First-principles data

## HfZr4Hg (space group P4/mmm), at the lattice parameters of HfZr4Zn
rMS-RPBEl results
DOS within ~0.2 eV of E_F: 1.240 states/eV per atom

## MnCr5 (space group Cmmm), at the lattice parameters of MoCr5
mBEEF results
DOS within ~0.2 eV of E_F: 0.958 states/eV per atom

## Co3Sn2 (space group P4/mmm), at the lattice parameters of Co3Ga2
PBEsol results
remark: doubtful
DOS within ~0.2 eV of E_F: 1.002 states/eV per atom
degree of spin polarisation around E_F: -21.59 %

## TiCoCu (space group P4/nmm)
PBEsol results
DOS within ~0.2 eV of E_F: 0.782 states/eV per atom
degree of spin polarisation around E_F: -35.13 %
largest local magnetic moment (spin contribution): 0.602 μ_B
E − E(Cmcm): 74.82 meV per atom

## In2Al2PSb3 (space group P4mm)
PBEsol results
DOS within ~0.2 eV of E_F: 0.453 states/eV per atom

## 2H-NbSe2 (space group P6_3/mmc)
vdW-DF3-opt2 results
remark: doubtful: a label or description may not fit the structure that was computed
DOS within ~0.2 eV of E_F: 0.970 states/eV per atom

## nickeline (NiAs) (space group P63/mmc), +0.75% biaxial strain in the (0001) plane
r²SCAN results
DOS within ~0.2 eV of E_F: 0.514 states/eV per atom
⟨v_F⟩: 5.839 10⁵ m/s
strain energy per atom: 1.308 meV per atom
average in-plane stress (tensile positive): 1.988 GPa

## V3W3RhGa (space group R3)
PBEsol results
DOS within ~0.2 eV of E_F: 1.335 states/eV per atom

## TiZrVTe6 (space group Cm), (001) biaxial strain, ε = +1.6%
HSE06 results
DOS within ~0.2 eV of E_F: 0.187 states/eV per atom
degree of spin polarisation around E_F: 6.77 %
largest local magnetic moment (spin contribution): 1.985 μ_B

## Hf3S4SeTe (space group P3m1)
LAK results
DOS within ~0.2 eV of E_F: 0.188 states/eV per atom

## Sr2FeMoSe6 (space group Fm-3m)
r²SCAN results
DOS within ~0.2 eV of E_F: 0.734 states/eV per atom
degree of spin polarisation around E_F: 20.68 %
largest local magnetic moment (spin contribution): 3.516 μ_B

## LaPt4CuGa2 (space group C2/m), (001) biaxial strain, ε = +0.75%
BLYP results
DOS within ~0.2 eV of E_F: 0.416 states/eV per atom

## Ga5N2PSb2 (space group R3m)
BEEF-vdW results
DOS within ~0.2 eV of E_F: 0.172 states/eV per atom

## V4CrMn3 (space group P4/mmm)
AM05 results
DOS within ~0.2 eV of E_F: 0.653 states/eV per atom

## ZrTi2Se6 (space group C2/m)
r²SCAN-L results
DOS within ~0.2 eV of E_F: 0.148 states/eV per atom

## Mo5Pd (space group Cmmm), at the lattice parameters of Nb5Pd
rVV10 results
DOS within ~0.2 eV of E_F: 1.066 states/eV per atom